| Compound | Symmetry | Case | Method | Work function [eV] |
|---|---|---|---|---|
| PtAg5(110) | P4/mmm, No. 123 | 8.0 Å film | rMS-RPBEl | 4.25 |
| YbPt2B | P6222 | (11-20) surface, 3.6 Å film | PBEsol | 3.82 |